Computed values

compound & space group & system & method & remark & result \\
\hline
MgCdZn$_2$Te$_4$ & R3m & neutral Te vacancy defect (next to 3 Mg and 1 Zn), 32-site supercell, all Δμ = 0 relative to the elemental phases & TM & doubtful: it includes the strain energy of another functional's geometry & energy of formation 3.5 eV \\
Ag$_4$SiSe$_4$ & Cm & - & GGA-PBEsol & - & volume 22 Å³/atom \\
Hg3ZnTe4 & R3m & (11-20) surface, 4.5 Å film & HISS & - & theoretical bandgap 2.4 eV \\
Ba$_6$RuOsN$_6$O & R3 & - & r²SCAN+D3(BJ) & doubtful: the cell isn't fully relaxed & volume 21 Å³/atom \\
Ta$_6$CoSn$_2$ & P31m & substitutional Pb on the Sn site, substitution level 1/6 & TASK & - & DOS within ~0.4 eV of E$_F$ 0.521 states/eV per atom \\
TiSTe & P2/m & - & r²SCAN+D3(BJ) & - & lattice parameter a 6.207 Å; b-axis length 3.483 Å; lattice parameter c 6.462 Å; crystallographic density D$_x$ 4.957 g cm⁻³; mean distance to the closest neighbouring atom 2.532 Å; lattice angle β of the conventional cell 95.58 deg \\
TiW$_6$ & R$\bar{3}$m & neutral W-on-Ti antisite, Ti-rich environment, 28 atoms per supercell & HSE & doubtful: it includes the strain energy of another functional's geometry & energy of formation 0.2 eV \\
SrAuP & I4$_1$md & - & r²SCAN+D3(BJ) & - & DOS within ~0.2 eV of E$_F$ 0.202 states/eV per atom \\
Pd3Ag & Pm-3m & (111) surface, 9.0 Å film & vdW-DF-cx & doubtful: it includes the strain energy of another functional's geometry & surface energy 1.7 J/m2 \\
Ti$_3$Ru$_2$ & P4/mmm & neutral Ti-on-Ru antisite (site 2 of 2), calculated in a cell of 40 atoms & BEEF-vdW & - & DOS within ~0.4 eV of E$_F$ 0.727 states/eV per atom \\
W$_4$Mo$_3$ & C2/m & neutral W vacancy defect (next to 3 Mo and 5 W), calculated in a cell of 28 atoms & AM05 & - & DOS within ~0.4 eV of E$_F$ 0.547 states/eV per atom \\
2H-tungsten(IV) sulfide & P6$_3$/mmc & substitutional Si on the W site, substitution level 1/8 & r²SCAN+D3(BJ) & - & energy of substitution 4.3 eV \\
CaGa$_2$SnO$_6$ & R$\bar{3}$ & - & HSE & - & CBM effective mass 0.36 m0 \\
trimagnesium dinitride(10$\bar{1}$0) slab & P6$_3$/mmc & film thickness 6.0 Å & LDA & doubtful: it includes the strain energy of another functional's geometry & surface energy 1.4 J/m2 \\
SrTiVO$_5$ & C2/c & substitutional Rb on the Sr site, substitution level 1/4 & r²SCAN & doubtful: the cells may differ in a second way, such as a distortion that only some of them made, so their differences needn't come from the stated change & DOS within ~0.4 eV of E$_F$ 0.140 states/eV per atom; spin polarization ratio near the Fermi energy 91.36 %; maximum atom-resolved spin moment 0.987 μB \\
CaPdAs$_2$ & P2$_1$/m & substitutional Ge on the As site (4-fold site), substitution level 1/16 & r²SCAN+SOC & - & DOS within ~0.4 eV of E$_F$ 0.338 states/eV per atom \\